DFT results

Calculations on KFe(HPO₃)₂ (space group P6₃mc) with r2SCAN+U and HSE06 (remark: signs depend on the cell's orientation) yield a piezoelectric stress coefficient (e15) of 0.23 C/m², a piezoelectric stress coefficient (e31) of 0.06 C/m² and a piezoelectric stress coefficient (e33) of 0.37 C/m². Calculations on YCuSe2 (space group P3m1) with r²SCAN (remark: signs depend on the cell's orientation) yield a piezoelectric stress coefficient (e15) of -0.20 C/m², a piezoelectric stress coefficient (e22) of 0.19 C/m², a piezoelectric stress coefficient (e31) of -0.08 C/m² and a piezoelectric stress coefficient (e33) of -0.18 C/m². With r²SCAN, we obtain for GeO₂ (space group C2) (remark: signs depend on the cell's orientation) a piezoelectric stress coefficient (e14) of -0.16 C/m², a piezoelectric stress coefficient (e16) of -0.07 C/m², a piezoelectric stress coefficient (e21) of 0.06 C/m², a piezoelectric stress coefficient (e22) of -0.15 C/m², a piezoelectric stress coefficient (e23) of 0.07 C/m² and a piezoelectric stress coefficient (e25) of 0.04 C/m². Calculations on C-type FeP₃O₉ with r2SCAN+U and HSE06 (remark: signs depend on the cell's orientation) yield a piezoelectric stress coefficient (e11) of -0.03 C/m², a piezoelectric stress coefficient (e12) of -0.04 C/m², a piezoelectric stress coefficient (e13) of -0.01 C/m², a piezoelectric stress coefficient (e15) of -0.01 C/m², a piezoelectric stress coefficient (e24) of 0.02 C/m² and a piezoelectric stress coefficient (e26) of 0.00 C/m². With r²SCAN, we obtain for La₄Bi₂O₉ (space group P1) (remark: signs depend on the cell's orientation) a piezoelectric stress coefficient (e31) of -0.57 C/m², a piezoelectric stress coefficient (e32) of -0.46 C/m², a piezoelectric stress coefficient (e33) of -0.39 C/m², a piezoelectric stress coefficient (e34) of 0.01 C/m², a piezoelectric stress coefficient (e35) of -0.24 C/m² and a piezoelectric stress coefficient (e36) of 0.19 C/m². With r2SCAN+rVV10 and r2SCAN, we obtain for SnSbBS₄ (space group P2₁) (remark: signs depend on the cell's orientation) a piezoelectric stress coefficient (e14) of 0.01 C/m², a piezoelectric stress coefficient (e16) of -0.09 C/m², a piezoelectric stress coefficient (e21) of -0.44 C/m², a piezoelectric stress coefficient (e22) of 0.09 C/m², a piezoelectric stress coefficient (e23) of -0.16 C/m² and a piezoelectric stress coefficient (e25) of 0.29 C/m². With r²SCAN, we obtain for LaYZn₂As₂O₂ (space group P4mm) (remark: signs depend on the cell's orientation) a piezoelectric stress coefficient (e15) of -0.99 C/m², a piezoelectric stress coefficient (e31) of -0.36 C/m² and a piezoelectric stress coefficient (e33) of 0.01 C/m². Calculations on CaNbO₂N (space group Pmc2₁) with r²SCAN (remark: signs depend on the cell's orientation) yield a piezoelectric stress coefficient (e15) of 1.82 C/m², a piezoelectric stress coefficient (e24) of 2.66 C/m², a piezoelectric stress coefficient (e31) of 0.73 C/m², a piezoelectric stress coefficient (e32) of 3.27 C/m² and a piezoelectric stress coefficient (e33) of 3.39 C/m². With r²SCAN, we obtain for AgZn3InS5 (space group P1) (remark: signs depend on the cell's orientation) a piezoelectric stress coefficient (e31) of 0.03 C/m², a piezoelectric stress coefficient (e32) of -0.01 C/m², a piezoelectric stress coefficient (e33) of -0.01 C/m², a piezoelectric stress coefficient (e34) of 0.01 C/m², a piezoelectric stress coefficient (e35) of -0.14 C/m² and a piezoelectric stress coefficient (e36) of 0.00 C/m². With r2SCAN+U and HSE06, we obtain for BaCrF₅ (space group P2₁2₁2₁) (remark: signs depend on the cell's orientation) a piezoelectric stress coefficient (e14) of 0.10 C/m², a piezoelectric stress coefficient (e25) of 0.00 C/m² and a piezoelectric stress coefficient (e36) of 0.09 C/m². Calculations on BaNb₂N₄ (space group Cc) with r²SCAN (remark: signs depend on the cell's orientation) yield a piezoelectric stress coefficient (e11) of 0.36 C/m², a piezoelectric stress coefficient (e12) of -0.76 C/m², a piezoelectric stress coefficient (e13) of -0.24 C/m², a piezoelectric stress coefficient (e15) of -0.09 C/m², a piezoelectric stress coefficient (e24) of -0.40 C/m² and a piezoelectric stress coefficient (e26) of -0.73 C/m². Calculations on Na₂PtS₂ (space group Cmc2₁) with r²SCAN (remark: signs depend on the cell's orientation) yield a piezoelectric stress coefficient (e15) of -0.06 C/m², a piezoelectric stress coefficient (e24) of -0.07 C/m², a piezoelectric stress coefficient (e31) of 0.03 C/m², a piezoelectric stress coefficient (e32) of 0.06 C/m² and a piezoelectric stress coefficient (e33) of 0.07 C/m².